DFT results

1. Pd8Zn (I4/mmm): PET-MAD-S 1.6 (machine-learned potential) lowest Γ-point phonon frequency excluding acoustic modes (imaginary reported as negative) 107.8 cm⁻¹
2. LaScPt$_2$Zn (No. 119): HSE06 calculated bandgap 0.00 eV
3. Si3Ge5 (P-43m): HSE06 (remark: doubtful: it includes the strain energy of another functional's geometry) formation energy 0.01 eV atom⁻¹
4. GaAlB$_2$N$_4$ (No. 160), at 5 GPa: HSE06 calculated bandgap 3.99 eV
5. LiCuGa$_2$SeS$_3$ (No. 1): PBEsol average ε$_∞$ 7.145, orientationally averaged refractive index in the long-wavelength limit 2.673
6. TiWGe (No. 107): optB88-vdW Debye temperature (elastic) 391.7 K
7. TiTaNbAl$_9$ (No. 42): r²SCAN+SOC DOS near E$_F$ (about ±0.4 eV) 0.258 states/eV per atom
8. Li$_2$MgZnN$_2$ (No. 160), applied [11$\bar{2}$0]–[1$\bar{1}$00] shear of +1.5%: WC calculated bandgap 1.38 eV